Simulation summary

α-quartz SiO$_{2}$ (P3$_{2}$21), Hf-Sn pair (Hf$_{\mathrm{Si}}$–Sn$_{\mathrm{Si}}$), charge +1, spin 1/2, about C1 symmetry, nucleus: Si with 4 O at 1.61 to 1.62 Å, 4.74 Å from the atom with the most spin | r2SCAN on HSE06 geometries | net spin within the atom's Voronoi cell 0.000 electrons
B1 MgO, B-Ti pair (B$_{\mathrm{Mg}}$–Ti$_{\mathrm{Mg}}$), charge +2, spin 1/2, about C1 symmetry, nucleus: Ti with 6 O at 1.97 to 2.15 Å, part of the defect and with the most spin | HSE06 | net spin within the atom's Voronoi cell 0.890 electrons | l = 0 projected spin population in the atom's PAW sphere 0.006 electrons | atomic p spin population ρ$_{p}$ (PAW sphere) 0.007 electrons | atomic d spin population ρ$_{d}$ (PAW sphere) 0.862 electrons
monoclinic HfO2 (P21/c), Ir on Hf's site, charge +2, spin 3/2, about C1 symmetry, nucleus: Ir with 6 O at 1.86 to 2.01 Å, part of the defect and with the most spin | r2SCAN on HSE06 geometries (remark: the ground state is unsure) | net spin within the atom's Voronoi cell 1.539 electrons
monoclinic ZrO$_{2}$ (P2$_{1}$/c), Te at the O position, charge -1, spin 1/2, on the O site with 3 Zr at a mean 2.09 Å, about C1 symmetry, nucleus: Zr with 7 O at 2.06 to 2.26 Å, 3.22 Å from the atom with the most spin | r2SCAN on HSE06 geometries | net spin within the atom's Voronoi cell 0.050 electrons
4H-SiC, vanadium at the Si position neighboring a missing C atom, 4H polytype, charge -2, spin 1/2, on the hexagonal site of C and the quasi-cubic site of Si, about Cs symmetry, nucleus: Si with 4 C at 1.84 to 1.92 Å, 3.26 Å from the atom with the most spin, mean of 2 alike | HSE06 | net spin within the atom's Voronoi cell 0.007 electrons | l = 0 projected spin population in the atom's PAW sphere 0.002 electrons | atomic p spin population ρ$_{p}$ (PAW sphere) 0.002 electrons | atomic d spin population ρ$_{d}$ (PAW sphere) 0.001 electrons
HfZrO4 (Pc), Pt on Hf's site, polar orthorhombic phase, Hf and Zr in alternate (001) planes, charge -3, spin 1/2, about C1 symmetry, nucleus: Hf with 7 O at 1.99 to 2.29 Å, 3.21 Å from the atom with the most spin | PBEsol on HSE06 geometries (remark: this charge is never the stable one) | net spin within the atom's Voronoi cell -0.003 electrons
zinc-blende GaAs (F-43m), Si on As's site next to a vacancy of Ga, charge -1, spin 1/2, about Cs symmetry, nucleus: Si with 3 Ga at 2.40 Å, part of the defect, 4.15 Å from the atom with the most spin | PBEsol on HSE06 geometries (remark: this charge is never the stable one; not a gapped ground state in this method) | net spin within the atom's Voronoi cell 0.010 electrons
diamond cubic Si (Fd-3m), C on Si's site next to In on Si's site, charge 0, spin 1/2, about Cs symmetry, nucleus: Si with 4 Si at 2.34 to 2.36 Å, 2.34 Å from the atom with the most spin, mean of 2 alike | PBEsol on HSE06 geometries (remark: the cell is far too small for this state) | net spin within the atom's Voronoi cell 0.021 electrons
hexagonal La2O3 (P-3m1), Zr on La's site next to a vacancy of O, charge 0, spin 1/2, on the O site with 4 La at a mean 2.39 Å, about Cs symmetry, nucleus: La with 7 O at 2.36 to 2.69 Å, 3.99 Å from the atom with the most spin, mean of 2 alike | PBEsol on HSE06 geometries (remark: this charge is never the stable one) | net spin within the atom's Voronoi cell 0.008 electrons
wurtzite AlN (P6$_{3}$mc), Ti at the Al position, charge 0, spin 1/2, about Cs symmetry, nucleus: Al with 4 N at 1.87 to 1.90 Å, 3.13 Å from the atom with the most spin, mean of 2 alike | DD-PBE0 on HSE06 geometries | net spin within the atom's Voronoi cell 0.003 electrons
zircon-type HfSiO$_{4}$, Ti-vacancy pair (Ti$_{\mathrm{Hf}}$–v$_{\mathrm{O}}$), charge -1, spin 1/2, about Cs symmetry, nucleus: Ti with 7 O at 2.11 to 2.27 Å, part of the defect and with the most spin | DD-PBE0 on HSE06 geometries | net spin within the atom's Voronoi cell 0.950 electrons
zinc-blende InP (F$\bar{4}$3m), P-P pair (P$_{\mathrm{In}}$–P$_{\mathrm{In}}$), charge -1, spin 1/2, about C1 symmetry, nucleus: In with 4 P at 2.55 to 2.58 Å, 4.41 Å from the atom with the most spin | DD-PBE0 on HSE06 geometries (remark: this charge is never the stable one) | net spin within the atom's Voronoi cell 0.029 electrons